crystal, space group, theory, remark, ratio of bulk modulus to shear modulus, longitudinal acoustic velocity [km/s], S-wave velocity VS [km/s], average acoustic velocity [km/s], T_Debye [K], minimum phonon thermal conductivity [W/mK]
C6H5O3PSn, Cc, r²SCAN+rVV10, -, 1.51, 3.19, 1.89, 2.10, 277, 0.76
Rb2CoI4 (rubidium cobalt iodide), P21/m, r²SCAN+U+rVV10, -, 2.50, 2.07, 1.05, 1.18, 101, 0.19
TiNi2Si2 (titanium nickel silicide), I4/mmm, DFT (r2SCAN), "metallic, and in good metals electrons carry most of the heat", 2.56, 6.85, 3.47, 3.89, 497, 1.4
YScAu2Ga2 intermetallic, P-3m1, DFT (r2SCAN), "metallic, and in good metals electrons carry most of the heat", 1.85, 4.38, 2.45, 2.73, 302, 0.71
Ca2SnO4 (calcium tin oxide), Pbam, DFT (r2SCAN), -, 1.86, 6.89, 3.85, 4.29, 543, 1.5
Rh2CrGa intermetallic, I4/mmm, DFT (r2SCAN), "metallic, and in good metals electrons carry most of the heat", 2.30, 5.72, 3.00, 3.36, 419, 1.1
Sc3CuS (scandium copper sulfide), Cmcm, DFT (r2SCAN), "metallic, and in good metals electrons carry most of the heat", 1.97, 6.06, 3.34, 3.72, 412, 0.98
Pr3AlN (praseodymium aluminum nitride), Pm-3m, r²SCAN+rVV10, "metallic, and in good metals electrons carry most of the heat", 1.44, 5.06, 3.04, 3.36, 341, 0.72